rock-salt HfC (Fm-3m), (001) slab, 9.2 Å thick layer by vdW-DF2 (remark: doubtful: it includes the strain energy of another functional's geometry) → γ$_{surf}$ 1.5 J m⁻²; vs measured: HfC (phase not stated): mean surface energy = 1.825 J/m² (1773 K, multiphase equilibrium)